Simulation summary

barium magnesium antimonide (Ba₃Mg₂Sb₄) (No. 12)
functional: r2SCAN+rVV10
absorption of a small sphere in water (400 to 700 nm): 6.6 μm²/μm³
absorption of a small sphere in water (700 to 1350 nm): 0.99 μm²/μm³

ZnInGaTe4 (I-4)
functional: r2SCAN+rVV10 shifted to the HSE06 gap
refractive index at long wavelengths: 2.93
electronic permittivity: 8.58
refractive index at 589 nm: 3.46
birefringence at long wavelengths: 0.008
birefringence at 589 nm: 0.059
onset of direct absorption at 1 per μm: 1.93 eV

CoSbTe (P213)
functional: r²SCAN
nearest neighbours (Co–Sb): 2.58 Å
nearest neighbours (Co–Te): 2.58 Å

Pd₄Pt₄Bi intermetallic (No. 139)
functional: r²SCAN
shear modulus: 45.7 GPa
Young's modulus: 127 GPa
Poisson ratio: 0.39
density: 16.3 g/cm³
hydrostatic bulk modulus: 195 GPa
universal anisotropy index: 0.96

yttrium magnesium manganese oxide (Y₄MgMn₃O₁₂) (No. 2)
functional: r2SCAN+U
gap slope with pressure: -19.4 meV/GPa
calculated gap slope with log volume: 3.46 eV
calculated least direct gap slope with log volume: 2.74 eV
log moment slope with log volume: 0.23
hydrostatic bulk modulus: 178 GPa

BaPdZn3 (Pm-3m)
functional: r²SCAN
electrons per atom (filled shells, Ba 5p): 6.0
band centre from the Fermi level (filled shells, Ba 5p): -14.31 eV
electrons per atom (filled shells, Pd 4d): 9.6
band centre from the Fermi level (filled shells, Pd 4d): -3.67 eV
electrons per atom (filled shells, Zn 3d): 10
band centre from the Fermi level (filled shells, Zn 3d): -7.37 eV

HfCuIn₂ intermetallic (No. 123)
functional: r²SCAN
nearest neighbours (Cu–In): 2.99 Å
nearest neighbours (Hf–In): 2.99 Å

cesium titanium chloride (CsTiCl₅) (No. 44)
functional: r2SCAN+rVV10 shifted to the HSE06 gap
refractive index at long wavelengths: 1.70
electronic permittivity: 2.90
refractive index at 589 nm: 1.76
birefringence at long wavelengths: 0.083
birefringence at 589 nm: 0.104
Abbe number: 17